Simulation summary

compound; space group; functional; remark; net magnetization [μB per atom]
CsNa2YBi2; P-4; r²SCAN; -; 0.0
AlCrO2; R-3m; r²SCAN; -; 0.0
Sb2SiTe5; I4/mmm; r²SCAN+rVV10; -; 0.0
S6Sb2Si; P2/c; r²SCAN+rVV10; -; 0.0
Ca3As2; P-3m1; r²SCAN+rVV10; -; 0.0
H48K16LiMn7V8; R3m; r²SCAN+rVV10; -; 0.4
PSe6Sr2Y; Cmc2_1; r²SCAN; -; 0.0
Ge3Se4; P-1; r²SCAN; -; 0.0
AsC3Sb5; Cmm2; r²SCAN+rVV10; -; 0.0
CoTi3W6; P4/mmm; r²SCAN; the magnetic order is undecided; 0.0
B2BeO4; Pc; r²SCAN; -; 0.0
GeY7; C2/m; r²SCAN; the magnetic order is undecided; 0.0
HfLaO5Sc; C2/m; r²SCAN; -; 0.0
InP5Zn4; Pca2_1; r²SCAN+rVV10; -; 0.0
NdO7W2; Cmcm; r²SCAN; 4f moments left out; 0.0
Fe6Zn; C2/m; r²SCAN; -; 2.2